We ran r²SCAN on an O atom (of a hydroxyl; neighbours Ga at 1.82 Å (which has 4 O), Ga at 2.05 Å (6 O); H at 0.980 Å; 0.98 Å from the defect) at interstitial H (charge -1; as a hydroxyl; nearest metals Ga at 2.3 Å, Ga at 2.6 Å, In at 2.7 Å, Ga at 2.8 Å and Ga at 3.1 Å) in a-InGaO (In:Ga = 1:5) (remark: not checked against measurements; a learned potential made the glass; metals trap two of the electrons, and in HSE06 such forms are almost never as stable as charge +1; without the cell's charged background, about 0.2 eV higher per unit of positive charge; with the core hole its sign may differ) and found that its initial-state O 1s core-level binding energy shift relative to the O average in the defect-free film is 1.09 eV and its O 1s binding energy shift in the initial-state approximation, relative to the same atom without the defect is 0.81 eV.

We ran r²SCAN on an O atom (bonded to 2 Ga and 1 Zn; 3.62 Å from the defect) at an O vacancy with one H 3.5 Å away (charge -1; as H on metal; the missing O was bonded to 1 In and 3 Zn; the metals nearest to the vacant site are In at 1.6 Å, In at 1.8 Å, Zn at 2.0 Å, Zn at 3.6 Å and In at 3.9 Å) in amorphous InGaZnO4 (cooled at 270 K/ps) (remark: not checked against measurements; a learned potential made the glass; metals trap two of the electrons, and in HSE06 such forms are almost never as stable as charge +1; includes a lasting rearrangement of the glass; without the cell's charged background, about 0.2 eV higher per unit of positive charge; with the core hole its sign may differ) and found that its initial-state O 1s core-level binding energy shift relative to the O average in the defect-free film is 0.33 eV and its O 1s binding energy shift in the initial-state approximation, relative to the same atom without the defect is 0.26 eV.

When an O atom (bonded to 2 Ga and 1 Zn; 3.36 Å from the defect) at an O vacancy (charge 0; the missing O was bonded to 1 Ga and 3 Zn; nearest metals Ga at 1.4 Å, Zn at 2.0 Å, Zn at 2.4 Å, Zn at 2.5 Å and Ga at 3.4 Å) in a-GaZnO (Ga:Zn = 1:2) is calculated with r²SCAN (remark: not checked against measurements; a learned potential made the glass; includes a lasting rearrangement of the glass; with the core hole its sign may differ), the initial-state O 1s core-level binding energy shift relative to the O average in the defect-free film is -0.67 eV and the O 1s binding energy shift in the initial-state approximation, relative to the same atom without the defect is -0.59 eV.

When an O atom (bonded to 2 In, 1 Ga and 1 Zn; 3.35 Å from the defect) at interstitial H (charge +1; as a hydroxyl; nearest metals In at 2.4 Å, In at 2.6 Å, Ga at 3.0 Å, In at 3.1 Å and In at 3.3 Å) in amorphous In-Ga-Zn-O (In:Ga:Zn = 3:2:1) is calculated with r²SCAN (remark: not checked against measurements; a learned potential made the glass; without the cell's charged background, about 0.2 eV higher per unit of positive charge; with the core hole its sign may differ), the initial-state O 1s core-level binding energy shift relative to the O average in the defect-free film is 0.14 eV and the O 1s binding energy shift in the initial-state approximation, relative to the same atom without the defect is 0.02 eV.

We ran r²SCAN on an O atom (bonded to 2 Ga and 1 Zn; 3.65 Å from the defect) at an O vacancy holding one H (charge -1; as H on metal; the missing O was bonded to 3 Ga; nearest metals Ga at 1.5 Å, Ga at 2.1 Å, Ga at 2.4 Å, Ga at 3.7 Å and Ga at 3.8 Å) in amorphous In-Ga-Zn oxide (In:Ga:Zn = 1:4:1) (remark: not checked against measurements; a learned potential made the glass; metals trap two of the electrons, and in HSE06 such forms are almost never as stable as charge +1; without the cell's charged background, about 0.2 eV higher per unit of positive charge; with the core hole its sign may differ) and found that its initial-state O 1s core-level binding energy shift relative to the O average in the defect-free film is -0.03 eV and its O 1s binding energy shift in the initial-state approximation, relative to the same atom without the defect is 0.01 eV.

We ran r²SCAN on an O atom (bonded to 1 In and 3 Zn; 2.73 Å from the defect) at an O vacancy holding one H (charge -1; as H on metal; the missing O was bonded to 1 In and 3 Zn; nearest metals Zn at 1.9 Å, Zn at 2.0 Å, Zn at 2.1 Å, In at 2.2 Å and Zn at 3.1 Å) in a-InZnO (In:Zn = 1:3) (remark: not checked against measurements; a learned potential made the glass; it may ionize in a larger cell; metals trap two of the electrons, and in HSE06 such forms are almost never as stable as charge +1; without the cell's charged background, about 0.2 eV higher per unit of positive charge; with the core hole its sign may differ) and found that its initial-state O 1s core-level binding energy shift relative to the O average in the defect-free film is 0.15 eV and its O 1s binding energy shift in the initial-state approximation, relative to the same atom without the defect is -0.08 eV.

When an O atom (bonded to 3 In and 1 Ga; 3.71 Å from the defect) at interstitial H (charge +1; as a hydroxyl; nearest metals In at 2.6 Å, Ga at 2.6 Å, Ga at 2.7 Å, In at 2.9 Å and In at 2.9 Å) in a-InGaO (In:Ga = 3:1) is calculated with r²SCAN (remark: not checked against measurements; a learned potential made the glass; without the cell's charged background, about 0.2 eV higher per unit of positive charge; with the core hole its sign may differ), the initial-state O 1s core-level binding energy shift relative to the O average in the defect-free film is 0.25 eV and the O 1s binding energy shift in the initial-state approximation, relative to the same atom without the defect is 0.04 eV.

When an O atom (bonded to 3 Ga; 3.10 Å from the defect) at an O vacancy with one H 2.6 Å away (charge -1; as H on metal; the missing O was bonded to 3 Ga; the metals nearest to the vacant site are Ga at 1.4 Å, Ga at 1.6 Å, Ga at 2.2 Å, Ga at 3.4 Å and Zn at 3.4 Å) in a-GaZnO (Ga:Zn = 2:1) is calculated with r²SCAN (remark: not checked against measurements; a learned potential made the glass; metals trap two of the electrons; without the cell's charged background, about 0.2 eV higher per unit of positive charge; with the core hole its sign may differ), the initial-state O 1s core-level binding energy shift relative to the O average in the defect-free film is 0.18 eV and the O 1s binding energy shift in the initial-state approximation, relative to the same atom without the defect is -0.39 eV.